DFT results

Within DD-PBE0 on HSE06 geometries, the Cd–Mg complex (Cd_Ga–Mg_Ga) in gallium phosphide (charge -1, spin 1/2, about Cs symmetry, nucleus: P with 4 Ga at 2.35 to 2.37 Å, 3.75 Å from the atom with the most spin, mean of 2 alike) (remark: the isotropic part lacks core polarization) is found to have a ³¹P isotropic hyperfine interaction a_iso of 7.17 MHz and a b(³¹P) (A∥ = a + 2b) of 8.84 MHz.